Simulation summary

Task: estimate the r2SCAN+rVV10 on rescaled rev-vdW-DF2 geometries result for As in place of one Si atom in the top plane of the Si-terminated hexagonal MoSi2(10-11) surface (remark: the same calculation in rev-vdW-DF2 missed its lab check on pure metals).
Answer: substitution energy (As taken from gaseous AsH3 minus 3/2 H2, Si returned to solid Si) -1.43 eV and segregation energy (from the like site 4.5 Å deep, negative if this site is favored) -1.72 eV

Q: What does PBEsol + transition-state theory with r2SCAN vibrations give for a surface Pd vacancy on Pd/Si-terminated Pd2Si(11-21) (Fe2P structure) (most stable of the surface-atom displacements tried in the original surface cell) (remark: the same calculation in r2SCAN missed its lab check on pure metals' adatoms; the vibrations may not be converged with the k-points; the crystal distorts easily, so it may depend on the cell; may be far off, as the crystal is nearly unstable; the path runs obliquely to this direction)?
A: The log10 of the defect's own diffusion coefficient in cm²/s at 300 °C (across [11-2]) is -13.0, the log10 of the surface mass-transport diffusivity δD in cm³/s at 100 °C (across [11-2], stoichiometric crystal) is -35.7, the log10 of the surface mass-transport diffusivity δD in cm³/s at 300 °C (across [11-2], stoichiometric crystal) is -26.7 and the log10 of the surface mass-transport diffusivity δD in cm³/s at 400 °C (across [11-2], stoichiometric crystal) is -24.2.

Q: What does r2SCAN+rVV10 give for polar orthorhombic (Pca21) Hf0.5Zr0.5O2 with Ca on 9.38% of the cation sites and compensating vacancies on 4.69% of the O sites (stress-free, one quasi-random Zr15Hf14Ca3O61 cell) (remark: a more distorted form of the stress-free polar phase is lower)?
A: The effective coordination number of Ca is 6.5, the mean bond length of Ca is 2.327 Å, the effective coordination number of Hf is 6.4, the mean bond length of Hf is 2.115 Å, the effective coordination number of Zr is 6.3 and the mean bond length of Zr is 2.135 Å.

Q: What does r2SCAN give for ZrCuGa (P63/mmc) (remark: not checked against measurements; the lattice has imaginary phonons at 295 K in one or more functionals)?
A: The Fermi surface area summed over both spins is 28.5 Å⁻², the mean Fermi velocity is 4.48 ×10⁵ m/s and the density of states at the Fermi level is 0.773 states/(eV atom).

Task: estimate the rev-vdW-DF2 result for free-standing 2H-MoSe2 monolayer with Zn at the Mo site (remark: such values missed their lab check).
Answer: transition level above valence band (+1/0) 0.01 eV, transition level below conduction band (+1/0) 1.48 eV, transition level relative to the vacuum level (+1/0) -5.52 eV, transition level above valence band (0/-1) 0.77 eV, transition level below conduction band (0/-1) 0.73 eV and transition level relative to the vacuum level (0/-1) -4.77 eV

Q: What does r2SCAN on HSE06 geometries give for the Sb_N defect in alpha-gallium nitride (charge +2, spin 1, about C1 symmetry, nucleus: Ga with 3 N at 1.89 to 1.90 Å and 1 Sb at 2.51 Å, 2.51 Å from the atom with the most spin) (remark: the ground state is unsure)?
A: The quadrupole coupling eQVzz/h of ⁶⁹Ga is 56.5 MHz and the net spin on the atom (in its Voronoi cell) is 0.095 electrons.

Task: estimate the r2SCAN+rVV10 result for the reaction Si-CH3 + H2O → Si-OH + CH4 of one molecule with one Si-CH3 bond in hydrogenated amorphous silicon carbonitride (SiCN:H) with 39% H (modelled as Si36N22C28H54) (at one 1.87 Å bond picked as typical, with the attacked Si bonded to 2 N and 2 C, and the leaving C to 3 H and 1 Si at angles of 110°, 111° and 113° to the bond) (remark: not checked against measurements; the glass is a bond-switching model).
Answer: energy of the molecule beside the bond before it reacts (relative to the free gas and the empty glass) -0.67 eV

Task: estimate the binary-encounter-Bethe (BEB) theory on Hartree-Fock orbitals with an ωB97M-V threshold result for gaseous Zr(SiCl3)Cl3 (name: trichloro(trichlorosilyl)zirconium) (remark: not checked against measurements; Hartree-Fock's electronic state may differ from DFT's).
Answer: total electron-impact ionization cross section at 70 eV 23.6 Å², total electron-impact ionization cross section at 100 eV 22.8 Å², total electron-impact ionization cross section at 200 eV 17.7 Å², total electron-impact ionization cross section at 500 eV 10.2 Å² and total electron-impact ionization cross section at 1000 eV 6.14 Å²

Task: estimate the transition-state theory on ωB97M-V//r2SCAN+rVV10 result for trimethylaluminium adsorbed on a full inhibitor layer of bis(dimethylamino)dimethylsilane (bound by SiMe2(NMe2)2 + H* → SiC4H12N* + C2H7N; 2.1 per nm²), less one molecule per cell, on a-SiO2 (4.1 OH/nm²) (lateral cell area: 1.45 nm²) (remark: not checked against measurements; one patch of a glass that a learned potential made; the reference layer relaxed to a lower form; the slab has a lower form; with estimated vibrations).
Answer: Arrhenius activation energy of molecular desorption (250 °C) 1.12 eV, log10 of the rate constant of molecular desorption in s⁻¹ (150 °C) 4.3, log10 of the rate constant of molecular desorption in s⁻¹ (250 °C) 6.9 and log10 of the rate constant of molecular desorption in s⁻¹ (350 °C) 8.6

Task: estimate the rev-vdW-DF2 result for an adlayer of CN on Rh(211) (1.07 nm² cell).
Answer: mean formation energy per adsorbate (9.4 per nm², against CH4(g), NH3(g) and H2(g)) 2.26 eV, mean formation energy per adsorbate (10.3 per nm², against CH4(g), NH3(g) and H2(g)) 2.35 eV and mean formation energy per adsorbate (11.2 per nm², against CH4(g), NH3(g) and H2(g)) 2.54 eV

Task: estimate the RPBE//rev-vdW-DF2 result for the reaction Cu(hfac)(vtms)* → Cu(vtms)* + hfac* on Al-terminated θ-CuAl2(001) precovered with 21.9 Cu per nm² (1.83 nm² cell, hfac: hexafluoroacetylacetonate, vtms: vinyltrimethylsilane, SiC5H12) (remark: the saddle has no imaginary mode on a rigid slab; the surface itself rearranges; counts from the reactant's rearranged layer; the layer is metastable; the top lies below the separated reactants or products).
Answer: energy of the transition state relative to the gas-phase reactant 0.19 eV

Task: estimate the r2SCAN+rVV10 result for the reaction SiHCl3 → SiHCl2* + Cl* on amorphous Al2O3 with 7.2 OH per nm² (1.11 nm² cell) (remark: a product has no bond to the surface, and might desorb; one patch of a glass that a learned potential made; other bonds change too; the slab has a lower form).
Answer: length of the new Si-O bond in the product 1.59 Å and length of the new Cl-Al bond in the product 2.67 Å

Task: estimate the optB88-vdW//rev-vdW-DF2 result for the reaction Ni(CH2CHCH2)Cp(g) + 1.089 AlH(CH3)2(g) → NiAl(s) + 0.08929 AlCp(g) + 1.946 CpH(g) + 11/4 H2(g) (remark: this method missed its lab check, putting depositions too far uphill).
Answer: electronic reaction energy -0.65 eV, reaction free energy with each gas at 1 bar (200 °C) -2.21 eV, reaction free energy with each gas at 1 bar (300 °C) -2.46 eV and reaction free energy with each gas at 1 bar (400 °C) -2.71 eV

Q: What does PBEsol give for Ir_3 cluster adsorbed on a freestanding MoS2 monolayer with a top-side S vacancy concentration of 1/16 (without surface reaction) (remark: the same calculation in r2SCAN+rVV10 missed its lab check)?
A: The energy of the heaped or upright form less the flat-lying form is 1.47 eV.

Task: estimate the RPBE//rev-vdW-DF2 result for the conversion of surface-bound Al(CH3)3Cl and MoCl4 into surface-bound Al(CH3)2Cl and Mo(CH3)Cl4 on Mo(321) (remark: the barrier may be far too high, as the path may not begin at the reactant's lowest pose; only an estimate, as no saddle converged; further bonds break past the saddle).
Answer: activation barrier from the separately adsorbed reactants 1.75 eV

Q: What does r2SCAN give for Ti-doped polar orthorhombic Hf0.5Zr0.5O2 (Pca2₁) with Ti on 6.25% of cation sites (ε_biax = -1%, (001) film, one Hf15Zr15Ti2O64 SQS, monodomain, axes: 1 long, 3 along P (P = 0 in fluorite)) (remark: not checked against measurements)?
A: The piezoelectric constant e33 is -1.29 C/m², the piezoelectric constant e31 is -2.15 C/m², the piezoelectric constant e32 is -1.99 C/m², the piezoelectric constant e15 is -0.35 C/m² and the piezoelectric constant e24 is 0.76 C/m².

Q: What does ωB97M-V//ωB97X-D3(BJ) give for the pre-reaction complex of the gas-phase oxidative addition Ru(CH2CHCH2)2 + SiH2Cl2 → RuH(CH2CHCH2)2(SiHCl2) (total electron spin 0) (remark: not checked against measurements)?
A: The enthalpy at 298 K relative to the separated reactants is -101.0 kJ/mol.

Task: estimate the rev-vdW-DF2 result for CoH(PF3)4* on Co/Si-terminated CoSi(100) with Si* preadsorbed at 12.8 nm⁻² (simulation cell of 1.56 nm² in the surface plane).
Answer: net Bader charge on the adsorbate -0.24 e, work function change on adsorption 0.17 eV and highest harmonic wavenumber of the adsorbate 1513 cm-1

Q: What does ωB97M-V/SMD//B3LYP-D4 give for the intermediate in the aqueous cleavage of the Si-O bond of SiF2-O in the ring SiF2O(SiH2O)2 (a cluster model of strained SiO2) by HF (3 further explicit waters, etchant at 1 mol/L, associative path; at this point: adduct)?
A: The Si-O Wiberg bond order (bond to the leaving group) is 0.63, the intrinsic atomic orbital charge on the central Si is 2.00 e and the intrinsic atomic orbital charge on the leaving O is -1.01 e.

Task: estimate the RPBE on r2SCAN geometries result for the Ni_i defect in TaSi2 (tantalum disilicide) (P6222) (remark: not checked against measurements).
Answer: solution energy (against bulk Ni) 1.12 eV

Q: What does r2SCAN-D4/SMD//B3LYP-D4 give for the aqueous reaction SiF3-NHSiH3 + H2PO4⁻ (Si–N scission, SiN_x cluster model) (3 additional explicit water molecules, 1 M etchant, associative mechanism) (remark: this method missed its lab check; ωB97M-V's Si-N barriers are far below those from measured etch rates)?
A: The Gibbs energy barrier at 25 °C (largest rise from the reactants or any minimum reached first) is 34.7 kJ/mol and the log10 of the Eyring rate per bond in s⁻¹ (25 °C, 1 mol/L of etchant) is 6.7.

Q: What does r2SCAN+rVV10 give for tetragonal (P42/nmc) ZrO2 with Ti on 6.25% of the cation sites (clamped to the polar phase's (111) plane at +3% biaxial strain, in its own lowest orientation, one quasi-random Zr30Ti2O64 cell) (remark: the tetragonal cell is distorted, and is tetragonal only on average)?
A: The density is 5.825 g/cm³ and the effective polar phonon frequency is 214 cm-1.

Q: What does PBEsol give for W on Co's site in Co (Fm-3m)?
A: The local moment on the solute is -0.4 μB and the change in the total moment from the defect is -6.5 μB.

Q: What does scalar-relativistic CCSD(T) give for an isolated V⁰–Ru⁰ atom pair (zero of energy at infinitely separated atoms, lowest electronic state obtained) (remark: not checked against measurements)?
A: The interaction energy (1.3 Å apart) is 14.83 eV.